{"compound": "ζ-Nb2O5", "system": "-1.5% strain applied along the [100] axis", "method": "GGA-PBE", "mean electron mass [m_e]": 1.20, "experimental value": "unstrained Nb2O5 (phase not stated): electron mass = 3 m_e (density-of-states)"}
{"compound": "trigonal Al3PAs2", "space_group": "P3m1", "system": "(11-20) in-plane biaxial strain of +1%", "method": "GGA-PBE", "remark": "doubtful", "mean electron mass [m_e]": 0.33}